crystal; space group; case; functional; result
MgCdZn2Te4; I-4; -; r²SCAN+rVV10; "shear modulus 18 GPa; Young's modulus 48 GPa"
Sn2Te3; C2/m; -; r²SCAN+rVV10; "density 5.17 g/cm³; cohesive energy 2.99 eV/atom"
Mg3TeO6; R-3; -; DFT (r2SCAN); "shear modulus 77 GPa; Young's modulus 194 GPa"
Bi2OS2; P4/nmm; -; r²SCAN+rVV10; "shear modulus 31 GPa; Young's modulus 82 GPa"
Mg2MnPd5; Pbam; -; DFT (r2SCAN); magnetic moment 0.00 μB/atom
WMn2B4; Immm; -; DFT (r2SCAN); "density 9.37 g/cm³; cohesive energy 5.99 eV/atom; states at Fermi level 0.30 per eV per atom"
Ca5In2Sb6; Pbam; -; G₀W₀@r²SCAN (with r²SCAN's spin-orbit coupling added); "calculated least direct gap by G0W0 with spin-orbit coupling 0.73 eV; calculated excess of the least direct gap over the band gap by G0W0 with spin-orbit coupling 0.00 eV"
HfZrN2; P4/mmm; -; DFT (r2SCAN); formation energy -1.91 eV/atom
MgBeSe2; I-42d; (1 0 2) surface plane; r²SCAN+rVV10; ionization potential 6.34 eV
AsS2; P21; -; r²SCAN+rVV10; lattice thermal conductivity in its best direction at 300 K by the Boltzmann equation in r2SCAN 2.37 W/(m K)
Ag2FeSiS4; Pmn2_1; -; DFT (r2SCAN); volume 20.8 Å³/atom
Na2CdSn3O8; R-3m; -; hybrid DFT (HSE06); volume 13.8 Å³/atom